hydroxylated m-HfO$_{2}$(-111) with terminal and bridging OH coverages of 2.3 and 2.3 nm⁻², C atom (in C11H19O2; bonded to 3 H and C; one of 6 alike) of reacted 2,2,6,6-tetramethyl-3,5-heptanedione (enol) (split into C11H19O2 (on Hf) and H (on O)), adsorption density 0.57 nm⁻² by r²SCAN on r²SCAN+rVV10 geometries (remark: other products may be lower) → Bader charge of C (ground state) -0.06 e, Bader charge of C (with the core hole, counting its charge) -1.11 e, adsorbate's gain of Bader electrons with the core hole (which overstates the charge transfer) 0.10, range of the initial-state C 1s shifts over the like atoms (highest less lowest) 0.24 eV
bare Cu(111), C atom (bonded to 2 H, N and C; one of 2 alike) of intact adsorbed SiH3(NEt2), coverage 1.14 per nm² by r²SCAN on r²SCAN+rVV10 geometries → Bader charge of C (ground state) 0.32 e, Bader charge of C (with the core hole, counting its charge) -0.76 e, adsorbate's gain of Bader electrons with the core hole (which overstates the charge transfer) 0.52, range of the initial-state C 1s shifts over the like atoms (highest less lowest) 0.06 eV
beta-Si$_{3}$N$_{4}$ (0001) (clean surface), C atom (bonded to 3 H and C; C-C 1.53 Å; one of 3 alike) of intact adsorbed W(NtBu)2(NMe2)2, adsorption density 0.67 nm⁻² by r²SCAN on r²SCAN+rVV10 geometries (remark: the surface is metastable, as it has a lower form; partly dissociated, with a bond stretched by over 18%) → Bader charge of C (ground state) 0.05 e, Bader charge of C (with the core hole, counting its charge) -1.10 e, adsorbate's gain of Bader electrons with the core hole (which overstates the charge transfer) 0.18, range of the initial-state C 1s shifts over the like atoms (highest less lowest) 0.41 eV
clean AlN(10-10) slab, C atom (bonded to 2 F, and to N and Al of the surface) of intact adsorbed CF2, adsorption density 1.08 nm⁻² by r²SCAN on r²SCAN+rVV10 geometries (remark: at best metastable, as a reacted form is lower) → Bader charge of C (ground state) 0.93 e, Bader charge of C (with the core hole, counting its charge) 0.38 e, adsorbate's gain of Bader electrons with the core hole (which overstates the charge transfer) 0.75
(2×2)-O_hcp/Ru(0001) at θ_O = 0.25, C atom (bonded to H, 2 C and Hf; one of 8 alike) of intact adsorbed Hf(MeCp)2Me(OMe), adsorption density 0.57 nm⁻² by r²SCAN on r²SCAN+rVV10 geometries (remark: at best metastable, as a reacted form is lower) → Bader charge of C (ground state) -0.13 e, Bader charge of C (with the core hole, counting its charge) -1.29 e, adsorbate's gain of Bader electrons with the core hole (which overstates the charge transfer) 0.47, range of the initial-state C 1s shifts over the like atoms (highest less lowest) 0.29 eV
hydroxylated (001) surface of anatase TiO$_{2}$ with 4.7 terminal OH groups per nm², C atom (in C7H20NSi, which has no bond to the surface; bonded to 3 H and Si; C-Si 1.87 Å) of reacted SiMe3(NEt2) (turned into C7H20NSi (with H from the slab, with no bond to the surface)), adsorption density 0.78 nm⁻² by r²SCAN on r²SCAN+rVV10 geometries (remark: the real surface's full reconstruction is left out; other products may be lower) → Bader charge of C (ground state) -0.75 e, Bader charge of C (with the core hole, counting its charge) -1.41 e, adsorbate's gain of Bader electrons with the core hole (which overstates the charge transfer) 0.06
hydroxyl-terminated hexagonal La$_{2}$O$_{3}$(0001) with a surface OH density of 10.0 nm⁻², C atom (in C7H12HfNO; bonded to 3 H and N; one of 2 alike) of the adsorbed product of the step O-Hf(C5H5)(NMe2)2* + H2O → O-Hf(C5H5)(NMe2)(OH)* + HNMe2 (earlier: HfCp(NMe2)3 binds at O-H and loses NMe2 as HNMe2), adsorption density 0.83 nm⁻² by r²SCAN on r²SCAN+rVV10 geometries (remark: one of several forms of this termination; the surface is metastable, as it has a lower form; the product may have lower forms) → Bader charge of C (ground state) 0.37 e
4H-carborundum (space group P6$_{3}$mc), (S$_{\mathrm{C}}$ + B$_{\mathrm{Si}}$) complex, polytype 4H, defect charge +1, positions: Si (4-fold C coordination, 1.88-1.89 Å) and C (4-fold Si coordination, 1.88-1.90 Å) by r²SCAN → Bader charge of C (mean over 3 atoms 2.1 Å from the defect's centre) -2.58 e, Bader charge of Si (mean over 2 atoms 2.7 Å from the defect's centre) 2.72 e, Bader charge of Si (one atom 2.8 Å from the defect's centre) 2.71 e, Bader charge of Si (mean over 5 atoms 3.1 Å from the defect's centre) 2.71 e, Bader charge of C (one atom 3.3 Å from the defect's centre) -2.73 e, Bader charge of Si (mean over 3 atoms 3.7 Å from the defect's centre) 2.73 e
bare Rh(111), C atom (bonded to 3 C, and to Rh of the surface) of intact adsorbed Ru(EtCp)2, coverage 1.01 per nm² by r²SCAN on r²SCAN+rVV10 geometries (remark: partly dissociated, with a bond stretched by over 18%) → Bader charge of C (ground state) -0.06 e, Bader charge of C (with the core hole, counting its charge) -1.11 e, adsorbate's gain of Bader electrons with the core hole (which overstates the charge transfer) 0.91
Si0.5Ge0.5(100)-(2×1), with one H on each dimer atom, C atom (in C2H6In; bonded to 3 H and In; one of 2 alike) of the adsorbed product of the step Si-H* + InMe3 → Si-InMe2* + CH4, coverage 0.82 per nm² by r²SCAN on r²SCAN+rVV10 geometries (remark: one random arrangement of the alloy; the product may have lower forms) → Bader charge of C (ground state) -0.43 e, Bader charge of C (with the core hole, counting its charge) -1.18 e, adsorbate's gain of Bader electrons with the core hole (which overstates the charge transfer) 0.31
Si(100)-(2×1) slab with one OH at the same end of every dimer in a row and one H at the opposite end, C atom (in a molecule with no bond to the surface; bonded to 2 H, C and S) of intact adsorbed HexSH, adsorption density 0.85 nm⁻² by r²SCAN on r²SCAN+rVV10 geometries (remark: the surface is metastable, as it has a lower form) → Bader charge of C (ground state) -0.07 e, Bader charge of C (with the core hole, counting its charge) -1.05 e, adsorbate's gain of Bader electrons with the core hole (which overstates the charge transfer) 0.08
α-cristobalite SiO$_{2}$(101) surface with 4.9 single silanol groups per nm², C atom (in C4H12N2Sb; bonded to 3 H and N; one of 4 alike) of the adsorbed product of the step O-H* + Sb(NMe2)3 → O-Sb(NMe2)2* + HNMe2, adsorption density 0.61 nm⁻² by r²SCAN on r²SCAN+rVV10 geometries (remark: the product may have lower forms; less sure, as electrons probably drifted into a level that the hole pulls down) → Bader charge of C (with the core hole, counting its charge) -0.73 e, adsorbate's gain of Bader electrons with the core hole (which overstates the charge transfer) 0.07
clean GaAs(110) slab, C atom (bonded to 3 H and N; one of 6 alike) of intact adsorbed SiH(NMe2)3, adsorption density 0.74 nm⁻² by r²SCAN on r²SCAN+rVV10 geometries → Bader charge of C (ground state) 0.37 e, Bader charge of C (with the core hole, counting its charge) -0.75 e, adsorbate's gain of Bader electrons with the core hole (which overstates the charge transfer) 0.12, range of the initial-state C 1s shifts over the like atoms (highest less lowest) 0.39 eV
bare monoclinic-phase ZrO$_{2}$ (-111) substrate, C atom (bonded to 3 H and C; 2.3 Å above the adsorbate-free surface's top heavy atom) of intact adsorbed AlEt3, adsorption density 0.75 nm⁻² by r²SCAN on r²SCAN+rVV10 geometries → Bader charge of C (ground state) 0.06 e, Bader charge of C (with the core hole, counting its charge) -1.07 e, adsorbate's gain of Bader electrons with the core hole (which overstates the charge transfer) 0.09
bare, unpassivated (001) surface of the C54 polymorph of TiSi$_{2}$, C atom (bonded to 3 H and N, and to Ti of the surface; one of 2 alike) of intact adsorbed Ta(NMe2)5, adsorption density 0.64 nm⁻² by r²SCAN on r²SCAN+rVV10 geometries (remark: the thin slab distorts; the surface is metastable, as it has a lower form; at best metastable, as a reacted form is lower) → Bader charge of C (ground state) 0.38 e, Bader charge of C (with the core hole, counting its charge) -0.80 e, adsorbate's gain of Bader electrons with the core hole (which overstates the charge transfer) 0.41
α-Al$_{2}$O$_{3}$ (0001) (hydroxylated, bridging OH: 15.3 nm⁻²), C atom (in a molecule with no bond to the surface; bonded to 2 H, C and S) of intact adsorbed HexSH, adsorption density 0.73 nm⁻² by r²SCAN on r²SCAN+rVV10 geometries → Bader charge of C (ground state) -0.07 e, Bader charge of C (with the core hole, counting its charge) -1.07 e, adsorbate's gain of Bader electrons with the core hole (which overstates the charge transfer) 0.08
bare Ta(110), C atom (bonded to 3 H and N; one of 4 alike) of intact adsorbed SiMe2(NMe2)2, coverage 0.81 per nm² by r²SCAN on r²SCAN+rVV10 geometries (remark: at best metastable, as a reacted form is lower) → Bader charge of C (ground state) 0.26 e, Bader charge of C (with the core hole, counting its charge) -0.85 e, adsorbate's gain of Bader electrons with the core hole (which overstates the charge transfer) 0.46, range of the initial-state C 1s shifts over the like atoms (highest less lowest) 0.12 eV
unpassivated germanium (100) in the p(2×2) tilted-dimer structure, C atom (bonded to 3 C) of intact adsorbed Pt(MeCp)Me3, adsorption density 0.78 nm⁻² by r²SCAN on r²SCAN+rVV10 geometries (remark: partly dissociated, with a bond stretched by over 18%; at best metastable, as a reacted form is lower) → Bader charge of C (ground state) -0.10 e
bare GaN(10-10), C atom (bonded to H, N and C; one of 2 alike) of intact adsorbed pyridine, coverage 1.01 per nm² by r²SCAN on r²SCAN+rVV10 geometries → Bader charge of C (ground state) 0.46 e, range of the initial-state C 1s shifts over the like atoms (highest less lowest) 0.11 eV
an extra C atom in amorphous Ti42Si8N50, in one cell, at the most stable site, with nearby atoms Si 1.92, Si 1.96, Ti 2.25, Ti 2.25, Ti 2.32, Ti 2.36 Å away by r²SCAN (remark: a most stable site has a host atom moved to another place, and a lower one may have been missed; a learned potential made the glass) → Bader charge of C -2.42 e, rough partial volume of C -3.8 Å³, largest displacement of a host atom (one of N) 3.13 Å
hydroxylated w-ZnO(0001) with a bridging OH coverage of 5.6 nm⁻², C atom (in C8H21N2Sn; bonded to 3 C and Sn) of the adsorbed product of the step O-H* + Sn(tBu)(NMe2)3 → O-Sn(tBu)(NMe2)2* + HNMe2, adsorption density 0.92 nm⁻² by r²SCAN on r²SCAN+rVV10 geometries (remark: the slab has an unscreened polarization field; the product may have lower forms) → Bader charge of C (ground state) -0.25 e, Bader charge of C (with the core hole, counting its charge) -1.11 e, adsorbate's gain of Bader electrons with the core hole (which overstates the charge transfer) 0.24
clean (110) surface of tungsten, C atom (in C4O4W; bonded to O and W, and to 2 W of the surface) of the adsorbed product of the step W(CO)5* → W(CO)4* + CO* (earlier: W(CO)6 dissociates at its bond to CO), adsorption density 0.88 nm⁻² by r²SCAN on r²SCAN+rVV10 geometries (remark: the product may have lower forms) → Bader charge of C (ground state) -0.41 e, Bader charge of C (with the core hole, counting its charge) -0.81 e, adsorbate's gain of Bader electrons with the core hole (which overstates the charge transfer) 1.04
bare Ir(111), C atom (bonded to 3 H and Si; one of 2 alike) of intact adsorbed SiMe2Cl2, coverage 0.98 per nm² by r²SCAN on r²SCAN+rVV10 geometries (remark: at best metastable, as a reacted form is lower) → Bader charge of C (ground state) -0.80 e, Bader charge of C (with the core hole, counting its charge) -1.46 e, adsorbate's gain of Bader electrons with the core hole (which overstates the charge transfer) 0.29
bare Mo(110), C atom (bonded to H, 2 C and Ru; one of 3 alike) of intact adsorbed (benzene)(1,3-cyclohexadiene)ruthenium, coverage 0.89 per nm² by r²SCAN on r²SCAN+rVV10 geometries (remark: partly dissociated, with a bond stretched by over 18%) → Bader charge of C (ground state) -0.01 e, range of the initial-state C 1s shifts over the like atoms (highest less lowest) 0.29 eV